According to PBEsol on rescaled r²SCAN geometries, a free-standing 1.07 nm thick (111) film of NiAl (space group Pm-3m) (13 atomic layers, both faces Al-terminated, with 7.1 Cl atoms/nm² adsorbed in an ordered layer on the top face, 300 K, current along [1-21]) (remark: not checked against measurements) has a width-normalised ballistic conductance for a chemical potential shift of -0.2 eV of 11.1 G₀/nm, a width-normalised ballistic conductance for a chemical potential shift of -0.1 eV of 9.42 G₀/nm, a width-normalised ballistic conductance for a chemical potential shift of +0.1 eV of 10.2 G₀/nm and a width-normalised ballistic conductance for a chemical potential shift of +0.2 eV of 9.69 G₀/nm. According to HSE06, an O vacancy near the SiO$_2$/4H-SiC(11$\bar{2}$0) interface (at a depth of 0.6 Å in amorphous SiO$_2$ from interface 1, 2-fold coordinated by Si) (remark: one site in one model) has a total spin magnetization in charge state 0 of 0.00 μB and a shortest Si···Si separation across the vacancy, charge state 0 of 2.43 angstrom. At the r2SCAN level, the [1$\bar{1}$0] symmetric tilt grain boundary Σ17(223) of fcc gold (remark: this method missed its lab check) shows a grain boundary energy per unit area of 0.279 J/m2 and an excess volume divided by interface area, δV of 0.22 angstrom. According to CCSD(T)//ωB97X-D3(BJ), the gas-phase ion-pair dissociation e⁻ + NiO$_2$ → NiO⁺ + O⁻ + e⁻ (remark: not checked against measurements; a ground state's spin is unsure) has a thermochemical threshold at 0 K of 10.46 eV. According to CCSD(T)//ωB97X-D3(BJ), the gas-phase dissociative ionization e⁻ + GeCl2I → GeCl2 + I⁺ + 2 e⁻ (remark: not checked against measurements) has a thermochemical threshold at 0 K of 10.97 eV. According to PBEsol + Boltzmann transport with a constant mean free path, Sr$_3$Al$_2$Ge$_2$ (space group Immm) (r2SCAN-optimized geometry with lattice parameters a < b < c) (remark: not checked against measurements) has a transverse ordinary magnetoresistance Δρ/ρ$_0$ (three-axis mean, B × mean free path = 100 T·nm) of 0.75 %, a transverse ordinary magnetoresistance Δρ/ρ$_0$ (three-axis mean, B × mean free path = 1000 T·nm) of 31 %, a three-axis-averaged longitudinal orbital magnetoresistance at Bλ = 100 T·nm of 0.21 % and a three-axis-averaged longitudinal orbital magnetoresistance at Bλ = 1000 T·nm of 7.2 %. At the HSE06-D3(BJ)//r²SCAN+rVV10 level, the reaction Al(CH3COO)2* + CH3COOH(g) → Al(CH3COO)3* + H* (on O) at a top Al atom (originally bonded to 3 O) on bare amorphous Al2O3 (1.11 nm² cell) (remark: not checked against measurements; one patch of a glass that a learned potential made) shows a ΔE$_{rxn}$ for the ligand-uptake step of -1.42 eV. At the r2SCAN level, P on Si's site next to interstitial H in beta-Si3N4 (space group P63/m) (charge -2, C1 symmetry, local vibrational mode: the 2nd highest of 2, a bend or wag of H across its bond to N) shows a harmonic ¹⁴N → ¹⁵N isotope shift for an N atom 1.02 Å from the defect H atom of -11.5 cm⁻¹. At the rev-vdW-DF2//r²SCAN+rVV10 level, the reaction Mg(C5H5)2(g) + H* → MgC5H5* + C5H6(g) (exchange with a surface group; the molecule's C atom bonds to the surface group's H atom, and the rest of the molecule stays on the surface) at a surface In atom on H-terminated InN(0001) (H-covered to 0.75 monolayer, 1.30 nm² periodic surface cell) (remark: not checked against measurements) shows an adsorption energy before reaction, E(adsorbed) − E(separated) of -0.92 eV, a reaction energy ΔE, separated reactants → separated products of -0.05 eV, a ΔE$_{rxn}$ from the separated reactants to the adsorbed products, prior to desorption of -0.54 eV and an E$_{des}$ (product) of 0.49 eV. At the rev-vdW-DF2 level, ligand dissociation Ru(CH$_2$C(CH)CH$_2$)(CO)$_3$* → Ru(CO)$_3$* + CH$_2$C(CH)CH$_2$* on the (10$\bar{1}$1) facet of Ru (remark: this method missed its lab check; only an estimate, as no saddle converged) shows a transition-state energy relative to the adsorbed reactant of 0.44 eV. According to r²SCAN+rVV10, tetragonal (P42/nmc) HfO$_2$:Ca with Ca at a cation-site fraction of 3.12% and compensating V_O at an O-site fraction of 1.56% (epitaxially strained to the (111) plane of the polar phase at -2% biaxial strain, in its own lowest-energy orientation, single Hf$_{31}$CaO$_{63}$ SQS) (remark: this method missed its lab check; the tetragonal cell is distorted, and is tetragonal only on average; functionals disagree widely) has a tr(ε^S)/3 (static, relative) of 32.2, a clamped out-of-plane static dielectric constant, with the fourfold axis tilted about 55° from the normal of 36.2, a lowest principal static dielectric constant at constant strain of 16.5, an intermediate principal value of the clamped static dielectric tensor of 33.0 and a maximum principal value of the clamped static dielectric tensor (constant strain) of 47.2. According to r2SCAN, the Σ67(972)[$\bar{1}$11] symmetric tilt grain boundary of fcc Al (remark: not checked against measurements) has a work of separation W$_{sep}$ to relaxed, clean crystal surfaces of 1.60 J/m2 and a perfect-crystal cleavage energy for the planes of the boundary of 2.23 J/m2. At the rev-vdW-DF2 level, substitutional P at a site 4.6 Å below the Pt(111) surface shows a P height above the topmost atoms of the clean surface of -4.02 angstrom, a distance of P from the ideal lattice position of 0.68 angstrom, a r(P–nearest Pt) of 2.33 angstrom, an AIM atomic charge q_P of 0.46 e and a largest atomic displacement in the host lattice of 0.23 angstrom. According to transition-state theory on rev-vdW-DF2//r²SCAN+rVV10, the reaction O-Mo(NtBu)2(NMe2)* + H2O → O-Mo(NtBu)(NHtBu)(NMe2)(OH)* (addition across a double bond; following O-H* + Mo(NtBu)2(NMe2)2 → O-Mo(NtBu)2(NMe2)* + HNMe2; the grafted Mo is bonded to one O of the surface) on α-cristobalite SiO2(101) with 4.9 single silanols per nm² (1.63 nm² cell) (remark: not checked against measurements) has a log10 of the reaction rate per free site in s⁻¹ from the gas at 1 Torr and 100 °C of -7.6, a log10 of the reaction rate per free site in s⁻¹ from the gas at 1 Torr and 200 °C of -5.5, a log10 of the reaction rate per free site in s⁻¹ from the gas at 1 Torr and 300 °C of -4.2, a log10 of the reaction rate per free site in s⁻¹ from the gas at 1 Torr and 400 °C of -3.2 and a log₁₀ of the first-order rate constant for reaction from the adsorbed state, in s⁻¹, at 100 °C of 0.0. According to CCSD(T)//ωB97X-D3(BJ), the gas-phase dissociative electron attachment e⁻ + SiF(SH) → SiF + SH⁻ (remark: not checked against measurements) has a thermochemical threshold at 0 K of 1.47 eV. At the CCSD(T)//PBE0-D3(BJ) level, the gas-phase reaction WCl5(OEt) → WCl5 + OEt (remark: not checked against measurements; spin-orbit coupling is treated only roughly) shows a bond dissociation enthalpy, ΔH_298 of 282.3 kJ/mol. According to optB88-vdW//rev-vdW-DF2, the reaction SiH2I2* → SiH2I* + I* on Si-terminated ZrSi2(021) (axes c < a < b) (remark: the same calculation in rev-vdW-DF2 missed its lab check) has a transition-state energy relative to the adsorbed reactant of 0.05 eV and a transition-state energy relative to the gas-phase reactant of -0.68 eV. According to r²SCAN with a full core hole, an O atom (neighbours Zn at 2.06 Å (which has 4 O), In at 2.14 Å (6 O), In at 2.15 Å (6 O), In at 2.20 Å (5 O)) in a-InGaZnO (In:Ga:Zn = 4:2:3) (pristine structure from quench run 1, 1 eV line broadening, absolute energy scale set by the measured peak of ZnO) (remark: not checked against measurements; a learned potential made the glass) has a maximum cross-section σ$_{max}$ of the 1st of 4 O K-edge absorption peaks of 1.17 Mb, an O K-edge XAS peak cross-section (peak 2 of 4) of 0.73 Mb, an O K-edge absorption cross section at the 3rd of 4 peaks of 0.79 Mb and a σ$_{abs}$ at the 4th of 4 O K-edge maxima of 0.47 Mb. According to r²SCAN+rVV10, single Sn atom on freestanding pristine hexagonal bilayer SiO$_2$ (remark: not checked against measurements) has an E$_b$ for penetration through the sheet, from the landing site of 1.72 eV. According to PBEsol, polar orthorhombic Hf$_{0.5}$Zr$_{0.5}$O$_2$ (space group 29) with cation-site Ca at 3.12% and compensating O vacancies on 1.56% of the O sublattice ((001) thin film, in-plane biaxial strain -3%, one Zr$_{16}$Hf$_{15}$CaO$_{63}$ quasirandom supercell, homogeneous ferroelectric switching along the Pbcm path in which O²⁻ penetrates the cation planes) (remark: not checked against measurements) has a polarization switching barrier of 115.6 meV per formula unit, an energy offset of the reversed-polarization state from the starting state, without dopant migration of 0.8 meV per formula unit and a spontaneous polarisation along c, taken as half the switched charge of 64.6 μC cm⁻². At the HSE06 level, a substitutional Cu impurity at the Al site in rhombohedral perovskite LaAlO$_3$ (ground-state configuration in each charge state) (remark: rough, as the host's stress is far from linear; not checked against measurements) shows a rate of change with pressure of E$_T$ − E$_V$ for the (0/-1) level of 32 meV/GPa and a shift per unit pressure of the (0/-1) trap depth measured from the conduction band edge, E$_C$ − E$_T$ of -41 meV/GPa. According to r²SCAN+rVV10, the etch step *Cu + *F → CuF(g) (the Cu is an adatom, and takes F from the terrace) on Cu(100) with 1.0 F/nm² on the terrace (A = 1.01 nm² per surface cell) (remark: not checked against measurements; a higher saddle may lie on the way) has an E$_{act}$ of 0.21 eV, a reverse barrier from the adsorbed products of 0.16 eV and an overall energy barrier, desorption included (largest energy rise from any state to any later state) of 3.33 eV. At the LAK on r²SCAN geometries level, an O atom (bonded to 2 In and 1 Ga; 2.71 Å from the defect) at an O vacancy holding one H (charge +1; as H on metal; the missing O was bonded to 2 In, 1 Ga and 1 Zn; nearest metals Ga at 2.0 Å, Zn at 2.2 Å, In at 2.4 Å, In at 2.6 Å and In at 2.8 Å) in a-InGaZnO (In:Ga:Zn = 4:1:1) (remark: such values missed their lab check; a learned potential made the glass) shows a nuclear quadrupole coupling constant C_Q of ¹⁷O of 4.71 MHz. At the LAK with a full core hole on r²SCAN geometries level, an O atom (neighbours Zn at 2.04 Å (which has 4 O), Zn at 2.04 Å (5 O), In at 2.14 Å (6 O), In at 2.16 Å (6 O)) in amorphous indium-zinc oxide (1:3 In:Zn) (pristine structure from quench run 3, 1 eV line broadening, absolute energy scale set by the measured peak of ZnO) (remark: not checked against measurements; a learned potential made the glass) shows a maximum cross section σ$_{max}$ of the sole O K-edge absorption peak of 0.98 Mb. According to LAK on r²SCAN geometries, an O atom (bonded to 4 In at 2.04 to 2.42 Å) in amorphous In-Zn oxide (In:Zn = 2:1) (defect-free, quenched sample 2) (remark: such values missed their lab check; a learned potential made the glass) has a nuclear quadrupole coupling constant C_Q of ¹⁷O of -1.82 MHz. According to HSE06 on r²SCAN geometries, an H atom (neighbours In at 1.88 Å (which has 5 O), In at 2.00 Å (5 O), In at 2.25 Å (5 O); nearest O at 2.64 and 2.73 Å) at an O vacancy holding two H (charge +2; as one H on metal and a hydroxyl; the missing O was bonded to 3 In; nearest metals In at 1.8 Å, In at 2.2 Å, In at 2.3 Å, In at 3.7 Å and In at 3.7 Å) in amorphous indium-gallium oxide (3:1 In:Ga) (remark: such values missed their lab check, which had only other elements; a learned potential made the glass; the sign means little, as η is near 1) has a ²H QCC (C_Q) of 0.043 MHz and a quadrupole asymmetry parameter η of 0.90. According to r2SCAN, an O atom (bonded to 2 In, 1 Ga and 1 Zn at 1.92 to 2.40 Å) in a-InGaZnO (In:Ga:Zn = 5:1:6) (non-defective cell, melt-quench realization 4) (remark: such values missed their lab check; a learned potential made the glass) has a nuclear quadrupole coupling constant C_Q of ¹⁷O of -2.65 MHz and a quadrupole asymmetry parameter η of 0.87. At the transition-state theory on optB88-vdW//r²SCAN+rVV10 level, the reaction OctSH → C8H17S* + H* (by C-H scission; OctSH = 1-octanethiol) on clean W(110) surface (10 Pa gas pressure, 1.48 nm² cell) (remark: r2SCAN+rVV10 missed its lab check on sticking probabilities; crowded by its periodic images; with estimated vibrations) shows a log10 of the net rate per site in s⁻¹ at 150 °C, for this reaction in the absence of competing ones of 2.4, a log10 of the net rate per site in s⁻¹ at 250 °C, for this reaction in the absence of competing ones of 4.0, a log10 of the net rate per site in s⁻¹ at 350 °C, for this reaction in the absence of competing ones of 4.2 and a log10 of the net rate per site in s⁻¹ at 450 °C, for this reaction in the absence of competing ones of 4.2. At the rev-vdW-DF2 level, the reaction Al(CH3)F* → Al(CH3)* + F* on Mo(111) shows a d$_{TS}$(Al-F), breaking bond of 3.84 angstrom, a magnitude of the TS imaginary frequency with the slab atoms held fixed of 88 cm⁻¹, a net adsorbate charge at the transition state from Bader analysis of -0.41 e and a ΔE$_{ZPE}$‡ for the forward reaction of -0.03 eV. At the r²SCAN-D4//ωB97X-D3(BJ) level, the gas-phase ion-pair dissociation e⁻ + SiCl$_2$(NCO) → SiCl(NCO)⁺ + Cl⁻ + e⁻ (remark: not checked against measurements) shows a thermochemical threshold at 0 K of 8.68 eV. At the binary-encounter-Bethe (BEB) theory on Hartree-Fock orbitals with an ωB97M-V threshold level, gaseous SnMe3 (name: trimethyltin) (remark: not checked against measurements) shows a total cross section for ionization by electron impact at 50 eV of 13.1 Å², a total cross section for ionization by electron impact at 70 eV of 13.4 Å², a total cross section for ionization by electron impact at 100 eV of 12.7 Å², a total cross section for ionization by electron impact at 200 eV of 9.63 Å², a total cross section for ionization by electron impact at 500 eV of 5.46 Å² and a total cross section for ionization by electron impact at 1000 eV of 3.26 Å². According to HSE06 ΔSCF on r²SCAN+rVV10 geometries, a Cl atom (bonded to 2 Zr of the surface) of reacted SiCl4 (split into Cl3Si (on O and Zr) and Cl (on Zr)) on ZrO$_2$($\bar{1}$11) (monoclinic, clean surface) (θ = 0.75 nm⁻²) (remark: its lab check passed, but had no case like this; other products may be lower) has a Cl 2p3/2 BE (vs. E$_{vac}$ of the adsorbate-free surface, one-point calibration to experiment) of 203.28 eV.